DFT results

formula	space group	theory	calculated bandgap [eV]
Tl2MoBr4Cl2	C2/m	HSE06	1.00